{"compound": "ordered Hf0.5Zr0.5O2", "space_group": "Pc, no. 7", "system": "defect pair of hafnium-site silicon and an oxygen interstitial (Si(Hf)–O(i)), alloy with ordered site occupancies, energetically preferred defect structure taken separately for each charge", "method": "r²SCAN", "remark": "not checked against measurements", "min eig(Pij), elastic dipole tensor, q = +2, EF − E_VBM = 0 (positive for expansion) [eV]": 3.8, "median eigenvalue of Pij for q = +2 and EF = Ev (positive = lattice expansion) [eV]": 12.8, "maximum eigenvalue of the elastic dipole tensor Pij for q = +2 and EF = E_VBM (positive = expansive) [eV]": 18.8}
{"compound": "polycrystalline C11b WSi2 interconnect line with no liner", "system": "trench AR 2, 295 K, non-specular walls, grains one line-width long", "method": "PBEsol+SOC + a Boltzmann-Landauer line model", "remark": "not checked against measurements; some of the line model's inputs missed their lab checks; the grain boundaries' resistance may depend on the cell; the grain boundaries' resistance may not be converged; another form of a grain boundary would change it", "line resistance (8 nm trench width) [Ω/μm]": 21200, "line resistance (10 nm trench width) [Ω/μm]": 11000, "line resistance (15 nm trench width) [Ω/μm]": 3340, "line resistance (20 nm trench width) [Ω/μm]": 1450, "line resistance (50 nm trench width) [Ω/μm]": 106}